First-principles data

Compound, Symmetry, Case, Theory, Remark, Result, measured
InGa3As2Sb2, Amm2, at a pressure of 8 GPa, r2SCAN, -, calculated band gap E_g 0.2 eV, -
TiPd, P4/nmm, -, GAM, doubtful: it relaxed to a cell whose proportions differ from the given one's by over 8%, density of electronic states g(E) within roughly 0.2 eV on either side of the Fermi level 0.976 states/eV per atom; mean magnitude of the group velocity on the Fermi surface 2.215 10⁵ m/s, -
Zr2Ir, I4/mcm, [100]–[001] shear strain: +4.5%, rev-vdW-DF2, -, lowest ω_opt(Γ) (< 0 if imaginary) 71.23 cm-1, -
NbAgCu4, F-43m, -, PET-OMAD-S (machine-learned potential), -, mean atomic volume 13 Å³/atom, -
Ag2BaGeCl6, R3, -, PBEsol, doubtful, hole effective mass m_h* harmonically averaged over directions 1.410 m₀, -
BaMg2Au, Cmcm, -, HSE06, -, Hill shear modulus 17.03 GPa; Young's modulus (Voigt–Reuss–Hill average) 42.76 GPa; ν (Hill average) 0.256; polycrystalline longitudinal sound velocity 3.061 km/s; v_t (polycrystal) 1.754 km/s; Debye temperature Θ_D from the average sound velocity 189.4 K, -
Cd2Si2PSbAs2, C2, +2% uniaxial strain parallel to [010], PET-MAD-S 1.6 (machine-learned potential), -, E_strained − E_unstrained 1.749 meV/atom; stress along the uniaxial loading direction (positive for tension) 1.183 GPa, -
RbMgN3O6, R3, in the CsMgN3O6 lattice, HSE06, -, calculated band gap E_g 4.7 eV, -
Cs2Rb2OIBr, I4mm, -, AM05, -, calculated band gap E_g 1.2 eV, -
RhZnCu4, F-43m, in the RhAuCu4 lattice, PBEsol, -, density of electronic states g(E) within roughly 0.2 eV on either side of the Fermi level 0.469 states/eV per atom; intraband plasma frequency ω_p (isotropic average) 4.840 eV; directionally averaged resistivity–mean free path product 10.78 10⁻¹⁶ Ω m², -
kotulskite (PdTe), P63/mmc, +2.4% uniaxial strain along [1-100], r2SCAN, -, c-axis lattice parameter 5.715 Å; calculated density 8.901 g cm⁻³; mean nearest-neighbor separation 2.796 Å; minimum distance from Pd to its nearest neighbors 2.796 Å; largest Pd–ligand distance in the first coordination shell 2.857 Å; strain averaged over the two transverse directions -0.970 %, "unstrained PdTe (NiAs type, P63/mmc): a = 4.152, c = 5.672 Å (298 K); unstrained PdTe (kotulskite, nickeline type, P63/mmc): density 9.18 g/cm³"
Cd2Hg2ZnSe5, R3m, -, Stillinger-Weber (force field), -, bulk modulus B 55 GPa, -